Computed values

Mg3CoMn6O16 in P3m1 by DFT-HSE06 (remark: not the ground state; doubtful: it includes the strain energy of another functional's geometry) => energy of mixing from Mg2Mn3O8 and Co2Mn3O8 in the P63mc structure -34.08 meV/atom